Computed values

La3BiO (space group R-3m) was studied in r2SCAN meta-GGA, where its unit-cell edge length a equals 7.176 angstrom and its length of lattice vector c equals 8.776 angstrom.
Within r2SCAN meta-GGA, D019 Co₃Pt is found to have a unit-cell edge length a of 5.193 angstrom and a length of lattice vector c of 4.109 angstrom.
Within r2SCAN meta-GGA, Sr₆N₂BiSb (space group Fm-3m) is found to have a unit-cell edge length a of 10.43 angstrom.
Within r2SCAN meta-GGA, TaWMo₂N₄ (tantalum tungsten molybdenum nitride) (space group C2) is found to have a unit-cell edge length a of 5.734 angstrom, a lattice constant b of 9.955 angstrom and a length of lattice vector c of 2.885 angstrom.
Within r2SCAN meta-GGA, V2NiSi2 (space group C2/m) is found to have a unit-cell edge length a of 9.256 angstrom, a lattice constant b of 3.543 angstrom, a length of lattice vector c of 8.663 angstrom, a density of 5.743 g cm⁻³, an average nearest-neighbor distance of 2.295 angstrom and an interaxial angle β in the conventional cell of 118.1 degrees.
ZrSnS₂Te₂ (space group Pm) was studied in r2SCAN+D3(BJ), where its unit-cell edge length a equals 6.487 angstrom, its lattice constant b equals 3.798 angstrom, its length of lattice vector c equals 6.836 angstrom, its density equals 5.219 g cm⁻³, its average nearest-neighbor distance equals 2.663 angstrom and its interaxial angle β in the conventional cell equals 91.07 degrees.
Within DFT (PBEsol), substitutional Zr on the Sc site (ZrSc) (11-fold site) in Sc₄TeSe (space group P2₁/m) (1 in 16) is found to have a unit-cell edge length a of 6.186 angstrom, a lattice constant b of 5.714 angstrom, a length of lattice vector c of 7.555 angstrom, an average distance from the dopant site to its 11 nearest neighbors of 3.037 angstrom and a change in average atomic volume of -0.066 %.
Within DFT (PBEsol), substitutional Mo on the Zr site (MoZr) in Zr₆InAl intermetallic (space group Pm-3) (1 in 24) is found to have a unit-cell edge length a of 5.503 angstrom, an average distance from the dopant site to its 14 nearest neighbors of 3.149 angstrom and a change in average atomic volume of -1.273 %.
La₂AgBi intermetallic (space group P4/mmm) was studied in r2SCAN meta-GGA, where its unit-cell edge length a equals 5.377 angstrom and its length of lattice vector c equals 4.183 angstrom.
Substitutional Cl on the S site (Cl_{S}) (site 2 of 4) in NbWV₂S₈ (niobium tungsten vanadium sulfide) (space group Imm2) (1 in 16) was studied in r2SCAN+D3(BJ), where its unit-cell edge length a equals 3.215 angstrom, its lattice constant b equals 24.23 angstrom, its length of lattice vector c equals 5.577 angstrom, its average distance from the dopant site to its 3 nearest neighbors equals 2.462 angstrom and its change in average atomic volume equals 0.154 %.
Within HSE06 hybrid DFT, zinc molybdate (ZnMoO₄) (space group C2/m) is found to have a unit-cell edge length a of 10.35 angstrom, a lattice constant b of 9.366 angstrom, a length of lattice vector c of 7.015 angstrom and an interaxial angle β in the conventional cell of 106.5 degrees.
Sc4C2F3 (space group P-3m1) was studied in r2SCAN+D3(BJ), where its unit-cell edge length a equals 3.274 angstrom, its length of lattice vector c equals 12.46 angstrom, its density equals 3.745 g cm⁻³, its average nearest-neighbor distance equals 2.228 angstrom and its mean spacing of neighbouring layers equals 12.46 angstrom.
Within r2SCAN meta-GGA, substitutional Na on the Ca site (NaCa) in CaRuO₄ (calcium ruthenium oxide) (space group I4₁/amd) (1 in 6) is found to have a unit-cell edge length a of 7.365 angstrom, a length of lattice vector c of 6.518 angstrom, an average distance from the dopant site to its 8 nearest neighbors of 2.514 angstrom and a change in average atomic volume of 0.133 %.
PdAuAg intermetallic (space group C2) was studied in r2SCAN meta-GGA, where its unit-cell edge length a equals 4.947 angstrom, its lattice constant b equals 8.572 angstrom, its length of lattice vector c equals 4.945 angstrom, its density equals 13.84 g cm⁻³, its average nearest-neighbor distance equals 2.841 angstrom and its interaxial angle β in the conventional cell equals 109.7 degrees.
Within r2SCAN meta-GGA, substitutional Pb on the Sn site (Pb_{Sn}) in V₃Sn intermetallic (space group P4/mmm) (1 in 8) is found to have a unit-cell edge length a of 4.137 angstrom, a length of lattice vector c of 3.537 angstrom, an average distance from the dopant site to its 12 nearest neighbors of 2.808 angstrom and a change in average atomic volume of 0.491 %.
Within r2SCAN meta-GGA, In₃Ga₂Sb₅ (indium gallium antimonide) (space group I-4m2) is found to have a unit-cell edge length a of 4.515 angstrom, a length of lattice vector c of 32.00 angstrom, a density of 5.563 g cm⁻³, an average nearest-neighbor distance of 2.743 angstrom and a minimum interatomic distance of 2.695 angstrom.
Within r2SCAN meta-GGA, substitutional Ru on the Co site (RuCo) (next to 2 Co and 10 Cu) in Co₂PtCu₅ intermetallic (space group Cmmm) (1 in 8) is found to have a unit-cell edge length a of 5.132 angstrom, a lattice constant b of 7.336 angstrom, a length of lattice vector c of 5.151 angstrom, an average distance from the dopant site to its 12 nearest neighbors of 2.590 angstrom and a change in average atomic volume of 0.536 %.
Sb substituting for Nb (next to 4 C and 2 N) in Ti3NbC2N2 (space group Pm) (1 in 4) was studied in r2SCAN meta-GGA, where its unit-cell edge length a equals 6.148 angstrom, its lattice constant b equals 4.338 angstrom, its length of lattice vector c equals 6.873 angstrom, its average distance from the dopant site to its 6 nearest neighbors equals 2.182 angstrom and its change in average atomic volume equals 1.217 %.
Within r2SCAN meta-GGA, TlInF3 (space group I4/mmm) is found to have a unit-cell edge length a of 4.294 angstrom, a length of lattice vector c of 20.16 angstrom, a density of 6.723 g cm⁻³, an average nearest-neighbor distance of 2.290 angstrom and a minimum interatomic distance of 2.114 angstrom.
Hf₄NiAl intermetallic (space group P4/mcc) was studied in r2SCAN meta-GGA, where its unit-cell edge length a equals 6.598 angstrom, its length of lattice vector c equals 5.246 angstrom, its density equals 11.63 g cm⁻³, its average nearest-neighbor distance equals 2.688 angstrom and its minimum interatomic distance equals 2.623 angstrom.
Substitutional Ru on the Cu site (RuCu) in stannite CZGS (1 in 8) was studied in r2SCAN meta-GGA, where its unit-cell edge length a equals 5.291 angstrom, its length of lattice vector c equals 10.69 angstrom, its average distance from the dopant site to its 4 nearest neighbors equals 2.348 angstrom and its change in average atomic volume equals 1.028 %.
InGa₆AlN₈ (indium gallium aluminum nitride) (space group P3m1) was studied in r2SCAN meta-GGA, where its unit-cell edge length a equals 3.213 angstrom and its length of lattice vector c equals 21.02 angstrom.
ZrV₂Mn intermetallic (space group Immm) was studied in r2SCAN meta-GGA, where its unit-cell edge length a equals 3.027 angstrom, its lattice constant b equals 4.357 angstrom, its length of lattice vector c equals 8.916 angstrom, its density equals 7.005 g cm⁻³, its average nearest-neighbor distance equals 2.566 angstrom and its average distance between Zr and its 14 nearest neighbours equals 2.858 angstrom.
Within r2SCAN meta-GGA, Ti₄C (titanium carbide) (space group R-3m) is found to have a unit-cell edge length a of 3.004 angstrom, a length of lattice vector c of 28.86 angstrom, a density of 4.495 g cm⁻³, an average nearest-neighbor distance of 2.396 angstrom and a minimum interatomic distance of 2.101 angstrom.